- cubic Cs2MnVBr6 (Fm-3m, cubic): r2SCAN+U+rVV10, averaged at 300 K average effective mass of holes 4.03 mₑ
- rhombohedral Sr2CrOsO6 (R-3, rhombohedral): r2SCAN, averaged at 300 K average effective mass of holes 2.08 mₑ
- Ba2FeTaO6 (P4/mmm): r2SCAN, averaged at 300 K average effective mass of holes 0.70 mₑ
- stibnite (Sb2S3): r2SCAN+D4, averaged at 300 K average effective mass of holes 1.13 mₑ
- orthorhombic SrSc2O4 (Pnma, orthorhombic): r2SCAN, averaged at 300 K average effective mass of holes 2.41 mₑ
- paratellurite (TeO2): r2SCAN, averaged at 300 K average effective mass of holes 2.38 mₑ
- orthorhombic AgZn2InTe4 (Pmn2_1, orthorhombic): r2SCAN+rVV10, averaged at 300 K average effective mass of holes 0.69 mₑ
- trigonal Sc2CI2 (P-3m1, trigonal): r2SCAN+rVV10, averaged at 300 K average effective mass of holes 0.50 mₑ
- orthorhombic Ca3PbS4 (Cmmm, orthorhombic): a calculation of effective masses (r2SCAN on HSE06's structure, without spin-orbit coupling) average effective mass of holes 0.84 mₑ, DOS effective mass of electrons mde 0.671 mₑ, smallest principal value of the conduction-band effective mass tensor 0.378 mₑ, heaviest principal electron mass 1.384 mₑ, splitting between the lowest and next conduction bands at the conduction band minimum 0.67 eV, valence-band DOS effective mass 1.839 mₑ
- alpha-As2Te3: r2SCAN, averaged at 300 K average effective mass of holes 0.20 mₑ; vs measured: hole mass = 0.5 m_e
- monoclinic CaSn3GeTe5 (Cm, monoclinic): r2SCAN+rVV10, averaged at 300 K average effective mass of holes 0.12 mₑ
- orthorhombic LiZnSbO4 (Imma, orthorhombic): r2SCAN, averaged at 300 K average effective mass of holes 3.03 mₑ